Computed values

According to r2SCAN, Sc5Se2 (C2/c, No. 15) has an enthalpy of formation of -0.97 eV atom⁻¹.
According to r2SCAN, Sn16Be15BP32 (P-4, No. 81) has an enthalpy of formation of -0.26 eV atom⁻¹.
At the r2SCAN level, NiYCa (Cmcm, No. 63) shows an enthalpy of formation of -0.22 eV atom⁻¹.
At the r2SCAN level, AlCd2AgS4 (I-42m, No. 121) shows an enthalpy of formation of -0.86 eV atom⁻¹.
According to r²SCAN+U, Sr3HgV12O32 (C2/m) has an enthalpy of formation of -2.48 eV atom⁻¹.
According to r²SCAN+rVV10, Bi2PbS4 (R-3m, No. 166) has an enthalpy of formation of -0.49 eV atom⁻¹.
At the r2SCAN level, NbRu16Bi7O48 (P-31m, No. 162) shows an enthalpy of formation of -1.23 eV atom⁻¹.
At the r2SCAN level, ordered ZnTe0.5Se0.5 (R3m, No. 160) shows an enthalpy of formation of -0.68 eV atom⁻¹.
At the r²SCANh level, Ga8Zn15CdAg8S32 (I-4, No. 82) shows an enthalpy of formation of -0.83 eV atom⁻¹.
At the r2SCAN level, Zn2TcTi3 (P-3m1, No. 164) shows an enthalpy of formation of -0.36 eV atom⁻¹.
At the r²SCAN+rVV10 level, InZnBa (Pnma, No. 62) shows an enthalpy of formation of -0.43 eV atom⁻¹.
At the r²SCAN+rVV10 level, Zn4O9As2 (P21/c, No. 14) shows an enthalpy of formation of -1.58 eV atom⁻¹.